Simulation summary

* Fe2NiB3 (R32), on the lattice of Fe2RuB3: r2SCAN meta-GGA bulk modulus 175 GPa
* MoRb2OCl5 (I4mm), -1% equibiaxial strain in (110): DFT (PBEsol) net magnetic moment 0.11 μB per atom